Compound & Case & Theory & Remark & Binding energy (positive if bound) relative to interstitial H 5.3 Å into the amorphous Al2O3 (Fermi level at the VBM of β-Ga2O3) [eV] & Binding energy (positive if bound) relative to interstitial H 5.3 Å into the amorphous Al2O3 (Fermi level at mid-gap of β-Ga2O3) [eV] \\
\hline
O vacancy with added H near the interface of amorphous Al2O3 on β-Ga2O3(-201) & 1.1 Å into the a-Al₂O₃ from interface 1 & HSE & one site in one model; a lower structure may be missing; the passivant doesn't stay bonded at the defect; a nearby site is lower; a lower state of another sort isn't counted; not checked against measurements & -1.04 & -1.04 \\